Calculations on a C vacancy with added 3 H near the interface of SiO2 on the polar faces of 4H-SiC (3.8 Å into the 4H-SiC from interface 1, the Si face, (0001), of 4H-SiC against SiO2) with HSE06 (remark: one site in one model) yield a M_tot (spin) for charge state +3 of 0.00 μ_B.